Simulation summary

HISS predicts that an O DB with two Hf back bonds near the amorphous HfO₂/monolayer WSe₂ interface (a-HfO₂ side of interface 2, d = 1.4 Å) (remark: one site in one model; one charge is only metastable; the same calculation in HSE06 missed its lab check) has a (0/-1) charge transition level above the VBM of monolayer WSe₂ of -1.18 eV.